At the r2SCAN+rVV10 level, tetragonal CuS2 (copper disulfide) (P-421m) shows an energy of formation of -0.2 eV per atom.

According to the RPA on the bulk modulus (on r2SCAN's orbitals), La3ScO6 (R-3) has a bulk modulus by the RPA of 137 GPa.

According to r2SCAN+DMFT at 600 K with a fixed double counting, rhombohedral Ta6Co6Si (R-3m) (double counting: fixed, bands: r2scan, kelvin: 600) has a magnetic ions' share of the states at the poorer edge of the gap by DMFT, taken as 0 if there is no gap or a wide band sets it of 0.00 %.

According to r²SCAN, a (02-21) slab of trigonal CoCuGa3 (P3m1) (nonmagnetic calculation) has a surface energy of 1.4 J/m².

According to r²SCAN, orthorhombic Co2PdPtGe2 (Amm2) has a net moment of 0.0 μB per atom.

According to r²SCAN, tetragonal Li4CoFeS4 (P-42m) has a density of 2.71 g/cm³, an energy above competing phases of 117 meV/atom and a cohesive energy of 3.76 eV/atom.

According to r²SCAN, a (011) slab of orthorhombic Cs2RbK6P3 (Pmmn) has a surface energy of 0.2 J/m².

According to r2SCAN+rVV10, tetragonal RbPbCl3 (rubidium lead trichloride) (P4/nmm) has a net moment of 0.0 μB per atom.

According to r²SCAN, triclinic Li2Y2FeS5 (P-1) has a net moment of 0.0 μB per atom.

According to r²SCAN, tetragonal ScTiCoPd5 (P4/mmm) has a volume of 15 Å³ per atom.

At the LDA+U, by the generalised Bloch theorem level, trigonal ReSi2O6 (P-31m) (remark: with a gain too small to trust) shows a period of the spin spiral, by the generalised Bloch theorem of 6 Å.

According to r²SCAN, trigonal CaSn8 (P-3m1) has a volume of 34 Å³ per atom.

According to GGA-PBEsol, tetragonal Co2NiAl2 (I4mm) has a volume of 11 Å³ per atom.

According to r²SCAN, NaNbTe2 (R-3m) has a bulk modulus of 36 GPa.

According to r²SCAN, triclinic InNb3O6 (P1) has a net moment of 0.0 μB per atom.

According to HSE, monoclinic AgFe2SnC2O4F12 (C2/m) has a calculated band gap of 3.1 eV.

At the r²SCAN level, MnCoSi (P-62m) shows a density of 6.55 g/cm³, an energy above competing phases of 24 meV/atom, a cohesive energy of 4.65 eV/atom and a states at Fermi level of 0.52 per eV per atom.

According to r²SCAN, Ca4AuSb3 (P-31m) has a density of 4.58 g/cm³, an energy above competing phases of 68 meV/atom and a cohesive energy of 3.47 eV/atom.

According to r2SCAN+U, low-temperature 4H-strontium manganite has an energy of formation of -2.6 eV per atom.

According to GGA-PBEsol, LiMnC (P4/nmm) has a shear modulus of 58 GPa and a Young's modulus of 152 GPa.

According to r2SCAN+rVV10, orthorhombic LaGa2P3 (Pmm2) (nonmagnetic calculation) has a volume of 22 Å³ per atom.

According to HSE, orthorhombic CaY2Po4 (Cmcm) has a calculated least direct gap of 1.29 eV.

According to r2SCAN+rVV10, triclinic Cu2SnTaTe5 (P-1) has an energy of formation of -0.2 eV per atom.

At the r²SCAN level, hexagonal LaCoNiIr3 (P-6m2) (remark: the magnetic order is undecided) shows a net moment of 0.0 μB per atom.